Calculated properties

- Pt3Gd [Pm-3m]: r2SCAN net magnetization 1.76 μB per atom